At the DFT-r2SCAN level, Ge7Si2C (space group R3m) shows an atomic volume of 20.0 Å³ per atom.
According to DFT-PBEsol, rutile titanium(IV) oxide (space group #136) has a formation energy from the elements of -3.14 eV/atom. Measurements on it find a formation enthalpy of -218 kcal/mol (rutile, 298 K).
According to DFT-PBEsol, rhombohedral Ni3MnHf2 (space group #166) (spins up-up-down-down) has a mean density of states in a window of roughly ±0.4 eV centred on E_F of 0.991 states/eV per atom, a max. atomic spin moment m_s of 2.179 μ_B and a ΔE vs. the calculation with initially parallel spins of 89.66 meV per Mn atom.
According to DFT-r2SCAN, tetragonal Al3Y6O2 (space group #139) has a formation energy from the elements of -1.36 eV/atom.